Within PBEsol, the (11-20) surface of Cs4CdAsP [R3m] (6.2 Å film) is found to have a calculated VBM–CBM gap of 0.53 eV. A (100)-oriented surface of sodium iron arsenide NaFeAs [P4/nmm] (slab thickness = 3.9 Å) was studied in PBEsol (remark: doubtful), where its E_surf equals 1.07 J m⁻². Ga substituting for Si (site 1 of 4) in SiO2 [P1] (1 in 8) was studied in r2SCAN, where its calculated largest energy gap near the Fermi level equals 5.716 eV and its calculated energy gap between occupied and unoccupied states equals 0.146 eV. Experimentally, undoped SiO2 (hexagonal, P3121) has a band gap of 8.9 eV (direct). YNbO4 [P2/c] was studied in MACE-MPA-0 (machine-learned potential), where its compression modulus equals 143 GPa. Within MACE-MPA-0+D3(BJ) (machine-learned potential), a neutral tin monovacancy (V_Sn) (8-fold site) in ordered Sn0.5Ge0.25Si0.25O2 [I-4] (relative to the pure elements, supercell of 24 atoms) is found to have a formation energy of 11.23 eV. Within LDA, a freestanding sheet of CdI2-type MgI2 [P-3m1] (N = 2 layers) is found to have an E_vac − E_CBM of 3.13 eV. Zr4Al2CS [P-3m1] was studied in PBEsol, where its cell parameter a equals 3.337 Å and its c equals 14.89 Å. A (0001)-oriented surface of aluminum sulfide Al2S3 [R-3c] (slab thickness = 10.9 Å) was studied in LDA, where its E_vac − E_CBM equals 5.91 eV. Within PBE, a (100)-oriented surface of WPt3 intermetallic [I4/mmm] (slab thickness = 5.9 Å) is found to have a mean nearest-neighbour (NN) spacing of 2.704 Å, a slab thickness between the outermost nuclei of 3.946 Å and a min. internuclear distance of 2.697 Å. A (110) film of W (about 11 Å thick) was studied in RPBE, where its WF equals 4.63 eV. Within LDA, a sheet of TaPbPCl [P3m1] (1 layer) (remark: doubtful: it includes the strain energy of another functional's geometry) is found to have a ΔHf of -0.67 eV/atom. Within PBE, NiCuAl intermetallic [P3m1] is found to have a N(E) within ~0.4 eV of EF of 0.581 states/eV per atom.